Compound	Space group	Theory	Result
Ti2Ga3	Fdd2	DFT-r2SCAN	calculated electronic band gap 0.00 eV
CeNi4Si	Cmmm	DFT-r2SCAN	reflectance at 450 nm 54 %; reflectance at 550 nm 60 %; reflectance at 633 nm 64 %; reflectance at 650 nm 65 %
Ca7H12At2	P-6	r2SCAN shifted to the HSE06 gap	direct absorption edge (α = 1 μm⁻¹) 4.39 eV; calculated onset–gap separation (E_onset − E_gap) 0.63 eV; direct absorption edge (α = 10 μm⁻¹) 4.60 eV; absorption coefficient at 589 nm from direct transitions 0.00 per μm; maximum theoretical PV efficiency for a 0.5-micrometer-thick absorber (direct absorption only) 0.0 %
C10H8ClN3O2Zn	P-1	r2SCAN+rVV10	elastic tensor component C11 19.0 GPa; elastic tensor component C12 11.9 GPa; elastic tensor component C13 10.8 GPa; elastic tensor component C22 25.2 GPa; elastic tensor component C23 10.2 GPa; elastic tensor component C33 50.8 GPa
Rb2Pu3RuO12	P2	DFT-r2SCAN	saturation magnetisation μ_0M_s 0.37 T
BaAg2Sb2	P4/nmm	r2SCAN+rVV10	average partial charge on barium by Bader partitioning 1.32 e; average partial charge on silver by Bader partitioning -0.23 e; average partial charge on antimony by Bader partitioning -0.43 e
CsBe2TiF8	P-1	r2SCAN+U	net spin moment 0.08 Bohr magnetons per atom
Mn4In4Se5S5	Cm	r2SCAN+rVV10	energy above hull (E_hull) 46 meV per atom; cohesive energy 3.79 eV/atom; ρ_calc 4.82 g/cm3